Computed values

compound & space group & functional & result \\
\hline
BaCaSnSb$_2$ & No. 36 & r²SCAN+rVV10 & Ba-projected ⟨ω$_{ph}$⟩ 77 cm^-1; Ca-projected ⟨ω$_{ph}$⟩ 144 cm^-1; Sn-projected ⟨ω$_{ph}$⟩ 87 cm^-1; Sb-projected ⟨ω$_{ph}$⟩ 90 cm^-1 \\
Ni3(PO4)2·8H2O & C2/m & r²SCAN+U+rVV10 & Ni-projected ⟨ω$_{ph}$⟩ 222 cm^-1; H-projected ⟨ω$_{ph}$⟩ 1704 cm^-1; P-projected ⟨ω$_{ph}$⟩ 636 cm^-1; O-projected ⟨ω$_{ph}$⟩ 477 cm^-1 \\
C4H14Cl4HgN2 & P21/c & r²SCAN+rVV10 & N-projected ⟨ω$_{ph}$⟩ 690 cm^-1; H-projected ⟨ω$_{ph}$⟩ 1727 cm^-1; Hg-projected ⟨ω$_{ph}$⟩ 70 cm^-1; C-projected ⟨ω$_{ph}$⟩ 814 cm^-1; Cl-projected ⟨ω$_{ph}$⟩ 134 cm^-1 \\
BaYCo$_2$O$_5$ & No. 1 & r²SCAN+U & Ba-projected ⟨ω$_{ph}$⟩ 101 cm^-1; Y-projected ⟨ω$_{ph}$⟩ 165 cm^-1; Co-projected ⟨ω$_{ph}$⟩ 236 cm^-1; O-projected ⟨ω$_{ph}$⟩ 372 cm^-1 \\